DFT results

Calculations on hexagonal Zr10In3Bi3 (space group P-62m) with r²SCAN yield a D(E_F) with spin-orbit interaction of 0.55 per eV per atom. Calculations on hexagonal Gd2Co2I (space group P-6m2) with r²SCAN yield a D(E_F) with spin-orbit interaction of 1.16 per eV per atom. Calculations on monoclinic Sr5Sn2 (space group C2/c) with r²SCAN yield a D(E_F) with spin-orbit interaction of 0.30 per eV per atom. Calculations on hexagonal Ta2Cr3Si (space group P63/mmc) with r²SCAN yield a D(E_F) with spin-orbit interaction of 0.31 per eV per atom and an atomization energy per atom with SOC of 5.31 eV atom⁻¹. Calculations on orthorhombic YPtAl3 (space group Pnma) with r²SCAN yield a D(E_F) with spin-orbit interaction of 0.36 per eV per atom and an atomization energy per atom with SOC of 4.88 eV atom⁻¹. With r²SCAN, we obtain for orthorhombic LaPtGe (space group Imm2) a D(E_F) with spin-orbit interaction of 0.36 per eV per atom. With r²SCAN, we obtain for orthorhombic Ca3MgAu6Ge4 (space group Imm2) a D(E_F) with spin-orbit interaction of 0.22 per eV per atom. With r²SCAN, we obtain for Ca2CuSn2 (space group C2/m) a D(E_F) with spin-orbit interaction of 0.31 per eV per atom. Calculations on trigonal Rb3LiPb2F9 (space group P-3m1) with r²SCAN yield a D(E_F) with spin-orbit interaction of 0.28 per eV per atom. With r²SCAN, we obtain for orthorhombic Ba3Ag2Sn3 (space group Cmcm) a D(E_F) with spin-orbit interaction of 0.65 per eV per atom. Calculations on Cs5Au2HCl (space group Cmcm) with r²SCAN+rVV10 yield a D(E_F) with spin-orbit interaction of 0.44 per eV per atom. With r²SCAN+rVV10, we obtain for monoclinic CrSb2Se4 (space group C2/m) a D(E_F) with spin-orbit interaction of 0.20 per eV per atom. With r²SCAN, we obtain for tetragonal NiPdCuSn (space group I-4m2) a D(E_F) with spin-orbit interaction of 0.42 per eV per atom. With r²SCAN, we obtain for tetragonal Ti2PdPtCu2Ga2 (space group P-4m2) a D(E_F) with spin-orbit interaction of 0.40 per eV per atom. Calculations on YAu6Ga2 (space group C2/m) with r²SCAN yield a D(E_F) with spin-orbit interaction of 0.36 per eV per atom. Calculations on tetragonal VPt6Zn (space group P4/mmm) with r²SCAN yield a D(E_F) with spin-orbit interaction of 0.80 per eV per atom and an atomization energy per atom with SOC of 5.10 eV atom⁻¹. With r²SCAN, we obtain for hexagonal Ca2Ir7Al12 (space group P-6) a D(E_F) with spin-orbit interaction of 0.34 per eV per atom and an atomization energy per atom with SOC of 5.21 eV atom⁻¹. Calculations on monoclinic Na2UHf2Te6 (space group C2/m) with r²SCAN+rVV10 yield a D(E_F) with spin-orbit interaction of 0.35 per eV per atom. With r²SCAN, we obtain for Y2WMoC3 (space group Cm) a D(E_F) with spin-orbit interaction of 0.37 per eV per atom. Calculations on monoclinic La2ZnSn (space group P21/m) with r²SCAN yield a D(E_F) with spin-orbit interaction of 0.63 per eV per atom. With r²SCAN, we obtain for Y3RhPt8 (space group R3m) a D(E_F) with spin-orbit interaction of 0.83 per eV per atom and an atomization energy per atom with SOC of 5.80 eV atom⁻¹. With r²SCAN, we obtain for hexagonal Ti6IrTe2 (space group P-62m) a D(E_F) with spin-orbit interaction of 0.76 per eV per atom. With r²SCAN, we obtain for hexagonal Hf6CrTe2 (space group P-62m) a D(E_F) with spin-orbit interaction of 0.58 per eV per atom. With r²SCAN, we obtain for tetragonal ScZr2SnC (space group P4/mmm) a D(E_F) with spin-orbit interaction of 0.63 per eV per atom. Calculations on rhombohedral SrRh2IrGa4 (space group R-3m) with r²SCAN yield a D(E_F) with spin-orbit interaction of 0.42 per eV per atom. Calculations on orthorhombic Sr2Au6SiAs (space group Pmmn) with r²SCAN yield a D(E_F) with spin-orbit interaction of 0.37 per eV per atom. Calculations on hexagonal Y3Sc3IrSi2 (space group P-62m) with r²SCAN yield a D(E_F) with spin-orbit interaction of 0.67 per eV per atom and an atomization energy per atom with SOC of 5.22 eV atom⁻¹. Calculations on orthorhombic YHfAu6 (space group Pmm2) with r²SCAN yield a D(E_F) with spin-orbit interaction of 0.34 per eV per atom. With r²SCAN, we obtain for Ba4MnPa3O12 (space group Im-3m) a D(E_F) with spin-orbit interaction of 0.65 per eV per atom. Calculations on tetragonal Hf3Co2Ru (space group P4/mmm) with r²SCAN yield a D(E_F) with spin-orbit interaction of 0.34 per eV per atom and an atomization energy per atom with SOC of 6.13 eV atom⁻¹. Calculations on TiPt3Al2 (space group P-3m1) with r²SCAN yield a D(E_F) with spin-orbit interaction of 0.51 per eV per atom and an atomization energy per atom with SOC of 5.52 eV atom⁻¹. Calculations on orthorhombic Sc6Ir5Cu (space group Cmmm) with r²SCAN yield a D(E_F) with spin-orbit interaction of 0.41 per eV per atom and an atomization energy per atom with SOC of 5.97 eV atom⁻¹.